First-principles data

According to HSE, KMg2AlTe4 in I-42m has a computed minimum vertical gap between the valence and conduction bands of 2.29 eV.
At the HSE level, BaZnGeO4 in P63 shows a computed minimum vertical gap between the valence and conduction bands of 4.89 eV, a ρ of 5.03 g/cm^3 and a decomposition energy ΔE_d (compound minus competing phases) of 17 meV per atom.
At the r2SCAN+U level, LaAc3Fe4O12 in Pm shows a computed minimum vertical gap between the valence and conduction bands of 2.76 eV.
At the r²SCAN level, BaMn2O3 in Immm shows a computed minimum vertical gap between the valence and conduction bands of 1.68 eV.